NPtTiZr2 (P4/mmm, tetragonal) / r²SCAN / formation energy per atom: -1.3 eV atom⁻¹